- monoclinic AlGa4P4Sb [Cm]: GFN1-xTB (tight binding) highest zone-centre vibration of the computed cell 374.4 cm⁻¹, energy of mixing from Ga5P4Sb and Al5P4Sb in the Imm2 structure -21.36 meV/atom
- AgReO4 [I41/a]: r2SCAN highest zone-centre vibration of the computed cell 958.3 cm⁻¹
- orthorhombic TiVO4 [Pnc2]: MACE-MPA-0 (machine-learned potential) highest zone-centre vibration of the computed cell 714.9 cm⁻¹
- Mg3Al [P63/mmc]: MEAM (force field) highest zone-centre vibration of the computed cell 294.0 cm⁻¹, energy of mixing from Mg and Al in the P63/mmc structure -4.791 meV/atom
- monoclinic Na3MnCAsO7 [P21/m]: PET-OMat-S (machine-learned potential) highest zone-centre vibration of the computed cell 1481 cm⁻¹
- Cd2TeSe [P-4m2]: PET-OMAD-S (machine-learned potential) highest zone-centre vibration of the computed cell 172.7 cm⁻¹, energy of mixing from CdTe and CdSe in the F-43m structure 14.38 meV/atom
- orthorhombic YSc3AlN5 [Imm2]: PET-MAD-S 1.6 (machine-learned potential) highest zone-centre vibration of the computed cell 706.4 cm⁻¹
- cubic KNaTe [F-43m]: PBEsol highest zone-centre vibration of the computed cell 162.6 cm⁻¹